First-principles data

Q: What does r2SCAN meta-GGA give for H-phase Ti2CS?
A: The average interband contribution to Im(ε) in the 800–2500 nm range is 37.

Q: What does r2SCAN meta-GGA give for Al3AuRhNiHf3 (space group P-6)?
A: The average interband contribution to Im(ε) in the 800–2500 nm range is 29.

Task: estimate the r2SCAN meta-GGA result for ScTaRu (space group Cmcm).
Answer: average interband contribution to Im(ε) in the 800–2500 nm range 27

Q: What does r2SCAN meta-GGA give for Ir4TiLa2Ge3 (space group P-4m2)?
A: The average interband contribution to Im(ε) in the 800–2500 nm range is 27.

Task: estimate the r²SCAN+rVV10 result for Y4CBi2 (space group I4/mmm).
Answer: average interband contribution to Im(ε) in the 800–2500 nm range 19

Task: estimate the r2SCAN meta-GGA result for Co2YAs2 (space group I4/mmm).
Answer: average interband contribution to Im(ε) in the 800–2500 nm range 23

Q: What does r2SCAN meta-GGA give for Al6CoGe2 (space group P-62m)?
A: The average interband contribution to Im(ε) in the 800–2500 nm range is 31.

Q: What does r2SCAN meta-GGA give for Sc2MgZrC (space group P4/mmm)?
A: The average interband contribution to Im(ε) in the 800–2500 nm range is 20.

Q: What does r2SCAN meta-GGA give for Zr2CrIr2CuAl2 (space group P-4m2)?
A: The average interband contribution to Im(ε) in the 800–2500 nm range is 16.

Task: estimate the r2SCAN meta-GGA result for ordered Zr0.2Ti0.8Co (space group P4/mmm).
Answer: average interband contribution to Im(ε) in the 800–2500 nm range 19

Task: estimate the r2SCAN meta-GGA result for ZnZr2Sb3 (space group P-4m2).
Answer: average interband contribution to Im(ε) in the 800–2500 nm range 25

Q: What does r2SCAN meta-GGA give for Hf2SiP3 (space group P-4m2)?
A: The average interband contribution to Im(ε) in the 800–2500 nm range is 20.

Q: What does r2SCAN meta-GGA give for BiMg2 (space group I4/mmm)?
A: The average interband contribution to Im(ε) in the 800–2500 nm range is 18.

Q: What does r2SCAN meta-GGA give for SnGaZr (space group Cmcm)?
A: The average interband contribution to Im(ε) in the 800–2500 nm range is 21.

Task: estimate the r2SCAN meta-GGA result for Sc8C3ON3 (space group R-3m).
Answer: average interband contribution to Im(ε) in the 800–2500 nm range 14

Task: estimate the r2SCAN meta-GGA result for Bi6AuZr10 (space group P-31m).
Answer: average interband contribution to Im(ε) in the 800–2500 nm range 37

Task: estimate the r2SCAN meta-GGA result for NiAcSbH (space group P3m1).
Answer: average interband contribution to Im(ε) in the 800–2500 nm range 11

Task: estimate the r2SCAN meta-GGA result for Tl4RbF12 (space group Im-3m).
Answer: average interband contribution to Im(ε) in the 800–2500 nm range 0.05

Q: What does r²SCAN+rVV10 give for TiTeSe (space group P3m1)?
A: The average interband contribution to Im(ε) in the 800–2500 nm range is 21.

Q: What does r2SCAN meta-GGA give for Ga3Ti2Zr3 (space group P63/mcm)?
A: The average interband contribution to Im(ε) in the 800–2500 nm range is 31.

Task: estimate the r2SCAN meta-GGA result for Zn2AuAg (space group Cm).
Answer: average interband contribution to Im(ε) in the 800–2500 nm range 28

Q: What does r²SCAN+rVV10 give for ZnY6Te3Se2 (space group C2/m)?
A: The average interband contribution to Im(ε) in the 800–2500 nm range is 15.

Task: estimate the r2SCAN meta-GGA result for Ga2InIr3 (space group P4/mmm).
Answer: average interband contribution to Im(ε) in the 800–2500 nm range 19

Q: What does r2SCAN meta-GGA give for RuCrVTa (space group P4mm)?
A: The average interband contribution to Im(ε) in the 800–2500 nm range is 50.